DFT results

3R-zirconium dichloride (#160) by a model fitted to full electron-phonon transport (PBEsol, on bands fitted to HSE06's, with spin-orbit coupling) (remark: not converged) -> peak directionally averaged thermoelectric power factor for holes, predicted by a model fit to full matrix elements 150 μW/(cm K²)
zinc-blende gallium phosphide (#216), carriers: holes by a model fitted to full electron-phonon transport (PBEsol, on bands fitted to HSE06's, with spin-orbit coupling) -> peak directionally averaged thermoelectric power factor for holes, predicted by a model fit to full matrix elements 25 μW/(cm K²)
zinc-blende ZnSe (F-43m) by a model fitted to full electron-phonon transport (PBEsol, on bands fitted to HSE06's, with spin-orbit coupling) -> peak directionally averaged thermoelectric power factor for holes, predicted by a model fit to full matrix elements 9.8 μW/(cm K²)